{"formula": "the Ca vacancy on Ca-terminated C15 Al2Ca(311)", "case": "ideal cut, lowest-energy termination", "xc": "PBEsol", "remark": "the same calculation in r2SCAN missed its lab check on pure metals' adatoms; its lowest form is Al vacancy plus Al on Ca's site; a lower path may exist; this ideal face wouldn't be stable in equilibrium", "migration barrier (along [0-11]) [eV]": 1.21, "activation energy of diffusion, formation plus migration (along [0-11], stoichiometric crystal at 300 °C) [eV]": 2.18, "migration barrier counted from the lowest metastable state on its path (along [0-11]) [eV]": 1.10}
{"formula": "tetragonal tin monophosphide", "xc": "r2SCAN + SOC", "remark": "not checked against measurements", "squared Drude plasma energy (along a) [eV²]": 77.8, "squared Drude plasma energy (along c) [eV²]": 8.28}
{"formula": "Fd-3m Ge_(1−x)Sb_x with x = 1.56% (6.8×10²⁰ substitutional Sb atoms per cm³)", "case": "periodic dopants in charge state q = 0, undoped lattice parameters from r2SCAN, w/o SOC, CB edge taken as Ec(L)", "xc": "LAK on r2SCAN geometries", "remark": "the same calculation in HSE06 missed its lab check", "calculated change in the band gap (undoped host with as many electrons in jellium) [eV]": -0.007}
{"formula": "gas-phase ion-pair formation e⁻ + Y(OMe)2 → Y(OMe)⁺ + OCH3⁻ + e⁻", "xc": "r2SCAN-D4//ωB97X-D3(BJ)", "remark": "not checked against measurements", "thermochemical threshold energy at 0 K [eV]": 8.88}
{"formula": "the sublimation Al2(C2H6NO)2(Et)4(s) → Al2(C2H6NO)2(Et)4(g) (C2H6NO has SMILES NCC[O-])", "case": "molecular crystal, space group P21/c, 2 formula units per primitive cell", "xc": "PBE0-D4//rev-vdW-DF2", "remark": "the same calculation in rev-vdW-DF2 missed its lab check on differences between like compounds", "static sublimation energy (no vibrations) [kJ/mol]": 135.0, "sublimation enthalpy at 298 K [kJ/mol]": 130.4, "D4 dispersion part of the static sublimation energy [kJ/mol]": 113.7}
{"formula": "S⁺ + Fe + 2e⁻ channel in the electron ionization of gas-phase FeS", "xc": "r2SCAN-D4//ωB97X-D3(BJ)", "remark": "not checked against measurements", "thermochemical threshold energy at 0 K [eV]": 14.28}
{"formula": "PtS2-on-GaS bilayer (parallel, AbbA BcA → AbbA CaB sliding)", "case": "registry given bottom first, anions in caps, strained to a shared lattice constant a", "xc": "HSE06-D3(BJ) on r2SCAN+rVV10 geometries", "remark": "not checked against measurements", "change in the electrostatic potential step (vacuum above minus below) [mV]": 89.9, "switchable 2D polarization (half the magnitude of the change in the vertical dipole per area) [pC/m]": 0.398}
{"formula": "SiCH3(ads) → CH3(ads) + Si(ads) on Si-terminated NbSi2(10-12)", "xc": "rev-vdW-DF2", "remark": "this method missed its lab check; the surface itself rearranges", "activation barrier from the adsorbed reactant [eV]": 1.68}